Computed values

clean bixbyite In2O3(111) surface, C atom (in CHO2; bonded to H and 2 O) of reacted HCOOH (split into CHO2 (on In) and H (on O)), θ = 0.56 nm⁻² | PBEsol ΔSCF on r2SCAN+rVV10 geometries (remark: other products may be lower; less sure, as electrons probably drifted into a level that the hole pulls down) | binding energy Eb of the carbon 1s level with respect to the vacuum level of the surface without adsorbates (calibrated to one measured line): 293.69 eV
dangling bond on a Ga atom back-bonded to two As and one O, near the interface between Al2O3 and GaAs(001) terminated by Ga, 0.8 Å into the GaAs from interface 1, the upper cation-terminated (001) face of GaAs against Al2O3, total charge 0, reaction: among the atoms of Ga-H + HF, a step that breaks Ga-H, Al-O, Al-O, O-Al and F-H and forms Ga-O, O-Al, O-Al, Al-F, Al-F, Al-O, Al-O and H-H | HSE06 (remark: one path at one site in one model; a more direct path may be much lower; a doubtful saddle; no saddle lies above both ends; not checked against measurements) | transition-state energy ETS referenced to the isolated neutral passivated dangling bond and HF(g): 0.94 eV
clean anatase TiO2(101), F atom (bonded to C; one of 4 alike) of intact adsorbed hexafluorobutadiene, θ = 0.86 nm⁻² | HSE06 ΔSCF on r2SCAN+rVV10 geometries (remark: its lab check passed, but had no case like this; at best metastable, as a reacted form is lower) | binding energy Eb of the fluorine 1s level with respect to the vacuum level of the surface without adsorbates (calibrated to one measured line): 694.53 eV
bare cubic TaN(100), distorted, W atom (bonded to 6 F, and to N and Ta of the surface) of intact adsorbed WF6, coverage 0.65 per nm² | PBEsol ΔSCF on r2SCAN+rVV10 geometries (remark: not checked against measurements; the thin slab distorts; the surface is metastable, as it has a lower form; a lower magnetic state wasn't used; the slab is probably too thin, so it may be 0.4 eV off; a bond of the surface opens; less sure for a transition metal in a compound) | EB(W 4f7/2) + Φ(adsorbate-free surface) − EB(W 4f7/2 of W bonded to 6 F in gas-phase WF6): -8.34 eV